Simulation summary

| compound | symmetry | functional | result |
|---|---|---|---|
| double perovskite Ba2MgWO6 | Fm-3m | PET-OMat-S (machine-learned potential) | mean phonon thermal conductivity κph at a temperature of 300 K 6.220 W/m·K; average κL at 300 K (isotopically pure) 6.271 W/m·K |
| triclinic ordered YAl0.25Ga0.75O3 | P-1 | MACE-MPA-0+D3(BJ) (machine-learned potential) | E_form -3.1 eV per atom |